Compound	System	Theory	Remark	Core-level Hf 4f7/2 binding energy (from the vacuum level, calibrated to one measured line) [eV]
bare, unpassivated amorphous HfO2	surface Hf atom (bonded to 6 O; 1.3 Å below the surface's top heavy atom; one of 2 alike)	PBEsol ΔSCF on r2SCAN+rVV10 geometries	its lab check passed, but had no case like this; one small patch, and a learned potential made the glass; its calibration, in a metal, may not carry over; less sure for a transition metal in a compound	21.05